Calculated properties

DFT-PBEsol run on Sr2LuGaO5 [Ima2, orthorhombic] finished: magnetic moment per atom = 0.0 μ_B/atom
DFT (r2SCAN) run on Ca2BN2(N3) [C2/m, monoclinic] finished: magnetic moment per atom = 0.0 μ_B/atom
r2SCAN+D4 run on LiGeI3 [P3m1, trigonal] finished: magnetic moment per atom = 0.0 μ_B/atom
DFT (r2SCAN) run on Co3O4 [Cmmm, orthorhombic] finished: magnetic moment per atom = 0.0 μ_B/atom
DFT (r2SCAN) run on Ca6NiCd2 [Immm, orthorhombic] finished: magnetic moment per atom = 0.0 μ_B/atom
DFT (r2SCAN) run on LiRhF6 [R-3] finished: magnetic moment per atom = 0.0 μ_B/atom
hybrid DFT (HSE06) run on Li3AlSe3 [Cm, monoclinic] finished: magnetic moment per atom = 0.0 μ_B/atom
r2SCAN+U run on LiMn2F7 [C2/c] (remark: the magnetic order is undecided) finished: magnetic moment per atom = 0.8 μ_B/atom
DFT (r2SCAN) run on Nb3S7 [P-6, hexagonal] (remark: the magnetic order is undecided) finished: magnetic moment per atom = 0.0 μ_B/atom
DFT (r2SCAN) run on Cs2YInH6 [Fm-3m] finished: magnetic moment per atom = 0.0 μ_B/atom
DFT (r2SCAN) run on W2ReCN2 [P4/mmm, tetragonal] finished: magnetic moment per atom = 0.0 μ_B/atom
DFT-PBE run on Sc2RuSi [Fm-3m] finished: magnetic moment per atom = 0.0 μ_B/atom
r2SCANh run on BaMgSn [P4/nmm, tetragonal] finished: magnetic moment per atom = 0.0 μ_B/atom
DFT-PBE run on LaGdSc2O6 [Pmn21, orthorhombic] finished: magnetic moment per atom = 0.7 μ_B/atom
DFT (r2SCAN) run on CaGdCu2Ge2 [P-3m1] finished: magnetic moment per atom = 1.2 μ_B/atom
r2SCAN+rVV10 run on KScGeS4 [P21, monoclinic] finished: magnetic moment per atom = 0.0 μ_B/atom